DFT results

Calculations on cubic Cs2IrF6 (Fm-3m) with TM yield a magnetic moment of 0.1 μB/atom.

Calculations on NaAg2GaCl6 (R3) with HSE06 yield a calculated band gap of 3.4 eV.

Calculations on tetragonal CuInSiTe4 (I-4) with MACE-MPA-0 (machine-learned potential) yield an elastic constant C44 of 20.53 GPa, a Poisson's ratio (Hill average) of 0.280, a longitudinal speed of sound in a polycrystal of 2.967 km/s, a transverse speed of sound in a polycrystal of 1.640 km/s and an elastic Debye temperature of 170.8 K.

Calculations on triclinic C17H10N5O8Te4 (P-1) with r2SCAN+D3(BJ) (remark: doubtful: the cell isn't fully relaxed) yield a formation energy of -0.1 eV/atom.

With PBEsol, we obtain for orthorhombic Ba2HfZrF12 (C222) (biaxial ε_∥ = +1%, (100) plane) an energy relative to the unstrained cell of 1.099 meV/atom and a mean in-plane stress, positive in tension of 1.759 GPa.

With r2SCAN, we obtain for monoclinic Pt3PdGe4 (Pm) an elastic Debye temperature of 293.2 K.

With MGGAC, we obtain for rhombohedral Ag2HfTeO6 (R3) (remark: doubtful) a hole mass (harmonic mean over directions) of 2.557 m_e.

With vdW-DF-cx, we obtain for tetragonal Mn2Au3 (I4/mmm) (biaxial ε_∥ = +3%, (001) plane) a magnetic moment of 1.6 μB/atom.

With PBEsol, we obtain for cubic MgTiNi4 (F-43m) a density of states within about 0.2 eV of the Fermi level of 0.714 states/eV per atom, a shear modulus (Hill average) of 83.79 GPa, a Young's modulus (Hill average) of 216.6 GPa, an elastic constant C11 of 256.0 GPa, an elastic constant C12 of 132.7 GPa and an elastic constant C44 of 102.9 GPa.

Calculations on monoclinic Na2Pt4SeS5 (Cm) with r2SCAN (remark: doubtful: two programs disagree under PBEsol) yield a hole mass (harmonic mean over directions) of 0.962 m_e.

Calculations on rhombohedral MgTiBr6 (R-3) with PBEsol yield an electron effective mass of 1.97 m_e.

Calculations on triclinic NaMnO2 (P-1) with TASK yield a magnetic moment of 0.0 μB/atom.

Calculations on MnNi5 (P-62m) with HSE06 (remark: doubtful) yield a volume of 12 Å³/atom.

With LDA, we obtain for cubic AgSnBi (F-43m) (remark: doubtful: the k-mesh, or the interpolation on it, may be too coarse) a density of states within about 0.4 eV of the Fermi level of 0.487 states/eV per atom.

With AM05, we obtain for Y2W (I4/mmm) a density of states within about 0.2 eV of the Fermi level of 1.499 states/eV per atom and a mean Fermi velocity of 3.274 10⁵ m/s.

Calculations on ScAg5 (C2/m) with r2SCAN+SOC (remark: doubtful: it includes the strain energy of another functional's geometry) yield a formation energy of -0.1 eV/atom.